First-principles data

## Mo1 S1 Se1 (0001) surface (space group #164), Se-terminated, with Mo beneath, from the bulk band edges
r²SCAN+rVV10 results
ionization energy: 4.84 eV

## Ca1 Ni2 O5 (021) surface (space group #59), terminated by 2 O, with O beneath, from the bulk band edges
r2SCAN meta-GGA results
ionization energy: 5.64 eV

## lithium barium antimonide (LiBaSb) (space group #194), (10-12) facet, LiSb-terminated, with 2 Ba beneath, from the bulk band edges
r²SCAN+rVV10 results
ionization energy: 3.46 eV

## copper chromium zirconium sulfide (CuCrZrS4) (space group #74), (001) facet, Cu-terminated, with Cr2S4 beneath, from the bulk band edges
HSE06 hybrid DFT results
ionization energy: 5.93 eV

## Rb3NpO4(OH)2·H2O (space group P21/c), (001) surface, ending in Rb over O, from the bulk band edges
r2SCAN meta-GGA results
ionization energy: 4.92 eV

## F2 La2 Ni1 O3 (010) surface (space group #66), terminated by a half-occupied layer of O, with F beneath, from the bulk band edges
HSE06 hybrid DFT results
ionization energy: 6.55 eV

## Rh2O3(III)-type In2O3 (010) surface, O-terminated, with O and O beneath, from the bulk band edges
HSE06 hybrid DFT results
ionization energy: 7.98 eV
measured: In2O3 (Ia-3): ionisation energy 8.15 eV

## As1 K3 S11 Ta2 (010) surface (space group #9), S-terminated, with 2 K beneath, from the bulk band edges
HSE06 hybrid DFT results
ionization energy: 5.42 eV

## Au2 Si1 Sr1 Te4 (001) surface (space group #23), terminated by 2 Te, with SrAu2Si beneath, from the bulk band edges
r²SCAN+rVV10 results
ionization energy: 4.95 eV

## CaAl9ZrO15(BO3) (space group P63/m), (11-20) surface, ending in half a plane of Ca2Zr2B2 over O, from the bulk band edges
r2SCAN meta-GGA results
ionization energy: 6.59 eV

## magnesium cadmium telluride (MgCd3Te4) (space group #38), (010) facet, MgCdTe2-terminated, with Cd2Te2 beneath, from the bulk band edges
r²SCAN+rVV10 results
ionization energy: 5.62 eV

## FeIn(AsO4)2 (space group I-4m2), (110) surface, ending in 2 O over InAs, from the bulk band edges
r²SCAN+U results
ionization energy: 8.28 eV

## F1 O3 P1 Sn1 (10-2) surface (space group #14), terminated by F (out of OF), with O (out of OF) and O beneath, from the bulk band edges
r²SCAN+rVV10 results
ionization energy: 6.97 eV

## Ba3W2O9 (space group R-3c), (11-20) surface, ending in Ba3O2 over O, from the bulk band edges
r2SCAN meta-GGA results
ionization energy: 4.51 eV

## Y7ScO12 (space group C2/c), (001) surface, ending in YO2 over YScO2, from the bulk band edges
r2SCAN meta-GGA results
ionization energy: 5.41 eV

## BaGe2P2 (space group P42mc), (101) surface, ending in Ba2Ge over BaP4, from the bulk band edges
r2SCAN meta-GGA results
ionization energy: 3.55 eV

## Sr2FeO3F (space group P4/nmm), (101) surface, ending in half a plane of Fe2O2 over OF, from the bulk band edges
r²SCAN+U results
ionization energy: 4.54 eV

## Ba3Sc2O6 (space group I4/mmm), (103) surface, ending in Ba over 2 O, from the bulk band edges
HSE06 hybrid DFT results
ionization energy: 3.89 eV

## C6H4AgN5 (011) surface (space group #2), H-terminated, with CH, CH, C and CN beneath, from the bulk band edges
HSE06 hybrid DFT results
ionization energy: 6.13 eV

## Cs2NaAl3F12 (space group R-3m), (0001) surface, ending in half a plane of Na over Cs, from the bulk band edges
r2SCAN meta-GGA results
ionization energy: 7.07 eV

## YAlS3 (space group Pnma), (121) surface, ending in S (out of 3 S) over 2 S (out of 3 S) and S, from the bulk band edges
HSE06 hybrid DFT results
ionization energy: 6.57 eV

## copper magnesium tin telluride (Cu2MgSnTe4) (space group #121), (101) facet, terminated by a half-occupied layer of Mg, with Te beneath, from the bulk band edges
r²SCAN+rVV10 results
ionization energy: 5.22 eV

## thallium terbium sulfide (TlTbS2) (space group #166), (10-14) facet, S-terminated, with TlTb beneath, from the bulk band edges
r²SCAN+rVV10 results
remark: 4f levels left out
ionization energy: 4.37 eV

## VP4 (space group C2/c), (001) surface, ending in 2 P over V, from the bulk band edges
HSE06 hybrid DFT results
ionization energy: 5.66 eV

## Co2 O8 P2 Sr1 (010) surface (space group #2), O-terminated, with Co beneath, from the bulk band edges
HSE06 hybrid DFT results
ionization energy: 7.03 eV

## CsNb(PO4)2 (space group C2/m), (11-2) surface, ending in 2 O over O, from the bulk band edges
r2SCAN meta-GGA results
ionization energy: 8.15 eV

## O12 P4 Sn1 (001) surface (space group #60), terminated by O (out of 3 O), with O, O, a half-occupied layer of P, P, O, 2 O (out of 3 O) and Sn beneath, from the bulk band edges
HSE06 hybrid DFT results
ionization energy: 12.43 eV

## Sr5CaO6 (space group C2/m), (131) surface, ending in Sr5CaO6 over Sr5CaO6, from the bulk band edges
HSE06 hybrid DFT results
ionization energy: 4.63 eV

## O1 Si2 Sr6 (010) surface (space group #14), Sr-terminated, with Sr and Si beneath, from the bulk band edges
r2SCAN meta-GGA results
ionization energy: 2.03 eV

## Cu2GaAlTe4 (space group I-4), (001) surface, ending in Ga (out of CuGa) over 2 Te, from the bulk band edges
r²SCAN+rVV10 results
ionization energy: 4.80 eV

## manganese indium chromium selenide (Mn2InCr3Se8) (space group #166), (0001) facet, terminated by a half-occupied layer of In, with Mn beneath, from the bulk band edges
HSE06 hybrid DFT results
ionization energy: 5.67 eV

## lead zirconium titanium oxide (Pb4Zr3TiO12) (space group #107), (100) facet, Pb4O4-terminated, with Zr3TiO8 beneath, from the bulk band edges
r2SCAN meta-GGA results
ionization energy: 5.27 eV